{"compound": "N at the Σ11 (113)[1-10] symmetric tilt grain boundary in fcc Ir", "system": "one solute atom per 0.86 nm²", "method": "RPBE", "remark": "the same calculation in r2SCAN missed its lab check", "solute trapping energy at the most stable trap site relative to an interstitial site in bulk Ir, negative if trapped [eV]": -0.43}